| crystal | symmetry | system | expt. | theory | remark | result |
|---|---|---|---|---|---|---|
| TaVAuC(0001) | P-3m1 | - | - | r²SCAN | on (0001), next to Au | r2SCAN H2O(g) dissociative chemisorption barrier 1.18 eV; ΔE‡_diss(H2O*, r²SCAN) 1.45 eV; r²SCAN transition state energy for dissociative chemisorption of H2O 1.18 eV; H2O dissociated-state energy with the fragments next to each other (r2SCAN meta-GGA) 0.67 eV |
| GaAlS3 | R3m | - | - | r²SCAN+rVV10 | - | modulus of rigidity (G) 28 GPa; elastic modulus 71 GPa |
| RbZn4As3 | P4/mmm | - | - | r²SCAN+rVV10 | - | modulus of rigidity (G) 24 GPa; elastic modulus 59 GPa |
| cadmium silicon diphosphide chalcopyrite | - | - | smallest direct gap 2.71 eV (300 K, reflectance spectra), density 4 g/cm³ (chalcopyrite) | HSE06 | - | theoretical lowest direct bandgap 2.02 eV; density 3.96 g/cc; E_compound − E_competing phases -102 meV/atom |
| Pt3B(11-20) | P6322 | - | - | RPBE | - | E_vac − EF 5.33 eV |
| Sc2ZrPb3B4 | P-6m2 | - | - | r²SCAN | - | E_form -0.60 eV/atom |
| Mo3Co2Cu3 | P2/m | - | - | r²SCAN | - | cell volume per atom 12.9 Å³ per atom |
| CuPN2 | I-42d | - | - | TASK | - | theoretical TASK lowest direct band gap minus fundamental band gap 0.23 eV |
| Cs8(NO2)(N3)7 | Pc | - | - | r²SCAN | - | modulus of rigidity (G) 6 GPa; elastic modulus 16 GPa |
| KNb8O14 | C2/m | - | - | r²SCAN | - | bulk modulus B 186 GPa |
| TlLu7Ge4O20 | Pc | (101) surface | - | r²SCAN | - | γ_surf 1.23 J/m² |
| Bi2NiO6 | P42/mnm | - | - | HSE06 | - | net magnetization 0.00 Bohr magnetons per atom |
| Li2BaMg6Ti6O20 | R-3 | - | - | r²SCAN+U | - | bulk modulus B 129 GPa |
| FrMgSb | P4/nmm | - | - | r²SCAN | - | density 5.38 g/cc; E_compound − E_competing phases -127 meV/atom |
| Zn15Ti16SnO48 | R3 | - | - | r²SCANh | - | E_form -2.66 eV/atom |
| AgBiCuSbS4 | Pmn21 | - | - | HSE06 | - | theoretical lowest direct bandgap 1.63 eV |